DFT-LDA gives a neutral S-on-Se antisite (site 3 of 3) in W4S5Se3 (space group P1) (24-atom cell, from the pure elements) (remark: doubtful: it includes the strain energy of another functional's geometry) a defect formation energy of -0.60 eV.

MACE-MPA-0 (machine-learned potential) gives a neutral missing Te atom (VTe) (next to 3 Bi and 3 Sn) in a sheet of BiSnSbTe₄ (28-atom cell, chemical potentials of the pure elements) a defect formation energy of 1.41 eV.

PET-OMat-S (machine-learned potential) gives a neutral missing S atom (VS) (next to 3 Hf) in SnHfS₂Se₂ (space group #156) (24-atom cell, chemical potentials of the pure elements) (remark: doubtful: it includes the strain energy of another functional's geometry) a defect formation energy of 3.65 eV.

GGA-PBE predicts that a neutral missing O atom (VO) (4-fold site) in ZrHf₃O₈ (space group #121) (24-atom cell, chemical potentials of the pure elements) (remark: doubtful: it includes the strain energy of another functional's geometry) has a defect formation energy of 5.91 eV.

rVV10 predicts that a neutral W vacancy (next to 1 Mo, 1 Nb, 3 Ta and 9 W) in TaNbW5Mo (space group R3m) (32-atom cell, from the pure elements) (remark: doubtful: it includes the strain energy of another functional's geometry) has a defect formation energy of 3.30 eV.

GGA-PBEsol gives a neutral missing Cu atom (VCu) in CuAu-ordered InCuSe₂ (32-atom cell, chemical potentials of the pure elements) a defect formation energy of 0.45 eV.

DFT-LDA gives a neutral C vacancy (site 2 of 3) in HfTaNbC3 (space group Imm2) (30-atom cell, from the pure elements) (remark: doubtful: it includes the strain energy of another functional's geometry) a defect formation energy of 0.94 eV.

GGA-PBE predicts that a neutral O vacancy (2-fold site) in BiVO4 (space group Pbcn) (48-atom cell, from the pure elements) has a defect formation energy of 4.21 eV.

GGA-PBE gives a neutral missing Mo atom (VMo) in 2H-MoTe₂ (Te-rich environment, 24 atoms per supercell) (remark: doubtful: it includes the strain energy of another functional's geometry) a defect formation energy of 2.16 eV.

DFT-LDA predicts that a neutral missing Al atom (VAl) in AlLi (space group #141) (32-atom supercell at -0.75% equibiaxial strain parallel to (001), Al-rich growth conditions) has a defect formation energy of 0.90 eV.

PET-OMat-S (machine-learned potential) predicts that a neutral S vacancy (site 6 of 7) in Ta3NbS7Se (space group P3m1) (36-atom cell, from the pure elements) (remark: doubtful: it includes the strain energy of another functional's geometry) has a defect formation energy of 2.98 eV.

SCAN predicts that a neutral missing Zr atom (VZr) in C15 W₂Zr (W-rich environment, 24 atoms per supercell) (remark: doubtful: it includes the strain energy of another functional's geometry) has a defect formation energy of 6.13 eV.

LAK predicts that neutral C on the Si site (CSi) in ZrSiC₂ (space group #160) (28-atom cell, chemical potentials of the pure elements) (remark: doubtful: it includes the strain energy of another functional's geometry) has a defect formation energy of 5.14 eV.

PET-OMat-S (machine-learned potential) predicts that a neutral missing Zn atom (VZn) (site 1 of 3) in Zn₃Mg₂O₅ (space group #160) (30-atom cell, chemical potentials of the pure elements) has a defect formation energy of 5.40 eV.

SCAN gives a neutral missing Te atom (VTe) (site 2 of 2) in Ga₂TeSe (space group #156) (32-atom cell, chemical potentials of the pure elements) (remark: doubtful: it includes the strain energy of another functional's geometry) a defect formation energy of 2.45 eV.

GGA-PBEsol gives a neutral H interstitial in CuAu-ordered GaAlN2 (space group P-4m2) (32-atom cell, from the pure elements) a defect formation energy of 3.02 eV.

PET-OMAD-S (machine-learned potential) predicts that a neutral H interstitial in wurtzite CuI (space group P63mc) (36-atom cell, I-rich) has a defect formation energy of 0.66 eV.

DFT-LDA gives a neutral native S interstitial (Sᵢ) in Hg₂CdS₃ (space group #156) (24-atom cell, chemical potentials of the pure elements) a defect formation energy of 1.30 eV.

PET-OMat-S (machine-learned potential) predicts that a neutral missing Ni atom (VNi) in Ni₂SbPS₆ (space group #157) (30-atom cell, chemical potentials of the pure elements) (remark: doubtful: it includes the strain energy of another functional's geometry) has a defect formation energy of 1.64 eV.

r²SCAN predicts that a neutral native Ga interstitial (Gaᵢ) in Al₂GaAs₃ (space group #156) (24-atom cell, chemical potentials of the pure elements) (remark: doubtful) has a defect formation energy of 3.37 eV.

GGA-PBEsol gives a neutral missing O atom (VO) (next to 1 Mg and 3 Zn) in Zn₂CdMgO₄ (space group #156) (32-atom cell, chemical potentials of the pure elements) a defect formation energy of 4.53 eV.

PBE+D3 gives a neutral native Te interstitial (Teᵢ) in Te-I (27-atom cell, chemical potentials of the pure elements) (remark: doubtful: it includes the strain energy of another functional's geometry) a defect formation energy of 3.47 eV.

GGA-PBEsol gives a neutral Mo vacancy in MoReS2Te2 (space group Imm2) (24-atom cell, from the pure elements) a defect formation energy of 2.92 eV.

r²SCAN predicts that a neutral missing Ba atom (VBa) (7-fold site) in Ga₄Ba₇As₉ (space group #59) (40-atom cell, chemical potentials of the pure elements) (remark: doubtful: it includes the strain energy of another functional's geometry) has a defect formation energy of 4.70 eV.

GGA-PBEsol predicts that a neutral Re-on-Hf antisite in HfRe2 (space group P63/mmc) (36-atom cell, Re-rich) has a defect formation energy of 1.36 eV.

revPBE gives a neutral missing O atom (VO) (site 1 of 6) in Zn₂CdO₃ (space group #156) (36-atom cell, chemical potentials of the pure elements) (remark: doubtful: it includes the strain energy of another functional's geometry) a defect formation energy of 1.71 eV.

r²SCAN predicts that a neutral native N interstitial (Nᵢ) in MoN (space group #156) (Mo-rich environment, 36 atoms per supercell) (remark: doubtful: it includes the strain energy of another functional's geometry) has a defect formation energy of 4.35 eV.

PW91 gives a neutral missing Sb atom (VSb) (site 1 of 3) in Ga₂SbAs (space group #156) (36-atom cell, chemical potentials of the pure elements) (remark: doubtful: it includes the strain energy of another functional's geometry) a defect formation energy of 2.38 eV.

revPBE predicts that neutral H at an interstitial site (Hᵢ) in V₃Ga₃N₈ (space group #6) (28-atom cell, chemical potentials of the pure elements) (remark: doubtful: it includes the strain energy of another functional's geometry) has a defect formation energy of -0.65 eV.

DFT-LDA predicts that neutral Ga on the Al site (GaAl) (4-fold site) in AlGaNAs (space group #156) (32-atom cell, chemical potentials of the pure elements) (remark: doubtful: it includes the strain energy of another functional's geometry) has a defect formation energy of 0.33 eV.

r2SCAN+rVV10 predicts that neutral P on the As site (PAs) in In₄P₃As (space group #38) (32-atom cell, chemical potentials of the pure elements) (remark: doubtful: it includes the strain energy of another functional's geometry) has a defect formation energy of -0.02 eV.

r2SCAN+rVV10 predicts that a neutral missing S atom (VS) in Sn₂TiSSe₅ (space group #156) (36-atom cell, chemical potentials of the pure elements) (remark: doubtful: it includes the strain energy of another functional's geometry) has a defect formation energy of 1.88 eV.